First-principles data

r²SCAN predicts that interstitial Pt in zinc-blende GaAs (space group F-43m) (neutral) has an interatomic separation r(Pt-Ga) for the 3 Ga atoms closest to Pt of 2.48 Å and an interatomic separation r(Pt-As) for the 3 As atoms closest to Pt of 2.52 Å.